First-principles data

- m-HfO₂, S-on-O substitution, charge -1, at a 3-fold site of O, C1 symmetry: r²SCAN mean separation of the defect's sulfur atom from 2 neighbouring hafnium atoms 2.373 Å, total spin magnetic moment 1 μB